crystal & case & theory & remark & result \\
\hline
amorphous indium zinc oxide with an atomic In:Zn ratio of 5:1 & In atom (bonded to 5 O at 2.05 to 2.30 Å), non-defective cell, melt-quench realization 6 & r²SCAN & such values missed their lab check, which had only other elements; a learned potential made the glass & ¹¹⁵In quadrupolar coupling constant C_Q -247 MHz; EFG tensor asymmetry 0.54 \\
β-Si$_3$N$_4$ & Nb at the Si position (Nb$_\text{Si}$), charge -1, spin 1, about Cs symmetry, nucleus: Si with 4 N at 1.66 to 1.76 Å, 3.03 Å from the atom with the most spin, mean of 2 alike & HSE & the isotropic part lacks core polarization & eigenvalue of A(²⁹Si) closest to zero -13.4 MHz; ²⁹Si hyperfine parameter A$_2$ (principal values ordered by magnitude) -15.0 MHz; largest-magnitude principal value of the ²⁹Si hyperfine tensor -16.8 MHz \\
rutile GeO$_2$ & complex of Al at the Ge position and Ga at the Ge position (Al$_\text{Ge}$–Ga$_\text{Ge}$), charge -1, spin 1/2, about Cs symmetry, nucleus: O with 2 Ge at 1.86 to 1.88 Å and 1 Al at 1.88 Å, 2.6 Å from the atom with the most spin, mean of 2 alike & HSE & - & smallest-magnitude principal value of the ¹⁷O hyperfine tensor 1.34 MHz; intermediate-magnitude principal value of the ¹⁷O hyperfine tensor 1.45 MHz; ¹⁷O A-tensor eigenvalue of largest magnitude -15.5 MHz; core contribution to the ¹⁷O Fermi contact term 4.45 MHz \\
amorphous indium gallium oxide with an atomic In:Ga ratio of 3:1 & Ga atom (neighbours O at 1.87, 1.93, 1.96 and 1.96 Å; H at 1.73 Å; nearest metal Ga at 3.03 Å; 1.72 Å from the defect) at interstitial H (charge -1; as H on metal; nearest metals Ga at 1.7 Å, In at 2.3 Å, Ga at 2.9 Å, Ga at 3.2 Å and In at 3.3 Å) & r²SCAN & such values missed their lab check; a learned potential made the glass; usually not the lowest form at this charge & gallium-71 quadrupolar coupling C_Q 25.0 MHz; EFG tensor asymmetry 0.24 \\
monoclinic ZrO$_2$ & complex of C at the O position and Sr at the Zr position (C$_\text{O}$–Sr$_\text{Zr}$), charge -1, spin 1/2, on the O site with 3 Zr at a mean 2.09 Å, about C1 symmetry, nucleus: Sr with 6 O at 2.29 to 2.50 Å, part of the defect, 2.9 Å from the atom with the most spin & HSE & the isotropic part lacks core polarization & smallest-magnitude principal value of the ⁸⁷Sr hyperfine tensor 1.16 MHz; intermediate-magnitude principal value of the ⁸⁷Sr hyperfine tensor 1.68 MHz; ⁸⁷Sr principal hyperfine coupling constant of largest magnitude 2.12 MHz \\
amorphous indium gallium oxide with an atomic In:Ga ratio of 1:5 & Ga atom (bonded to 5 O; 3.99 Å from the defect) at an O vacancy (charge +2; the missing O was bonded to 1 In and 2 Ga; nearest metals Ga at 2.5 Å, In at 2.7 Å, In at 3.4 Å, Ga at 3.6 Å and Ga at 3.7 Å) & r²SCAN & not checked against measurements; a learned potential made the glass; includes a lasting rearrangement of the glass; without the cell's charged background, about 0.2 eV higher per unit of positive charge; with the core hole its sign may differ & Ga 1s BE shift (initial state only) vs. mean Ga BE of the defect-free film -0.31 eV; initial-state gallium 1s core-electron binding energy minus that of the same atom without the defect -0.33 eV \\
H-saturated Ge(110) (one H bonded to each top Ge atom) after 4.4 HF per nm² have been adsorbed & 1.36 nm² surface cell & r2SCAN+rVV10 & a rebuilt layer, which a real surface needn't reach; from a provisional projection & average H–Ge ICOHP of added H bonded to 1 Ge -6.08 eV; ICOBI_avg (H–Ge) for added H with 1 H–Ge bonds 0.94 \\
amorphous indium zinc oxide with an atomic In:Zn ratio of 1:5 & In atom (bonded to 5 O; 2.98 Å from the defect) at an O vacancy holding two H (charge +2; as one H on metal and a hydroxyl; the missing O was bonded to 4 Zn; nearest metals Zn at 1.7 Å, Zn at 2.0 Å, Zn at 2.2 Å, Zn at 2.6 Å and In at 3.1 Å) & r²SCAN & such values missed their lab check, which had only other elements; a learned potential made the glass; includes a lasting rearrangement of the glass & ¹¹⁵In quadrupolar coupling constant C_Q 172 MHz; EFG tensor asymmetry 0.36 \\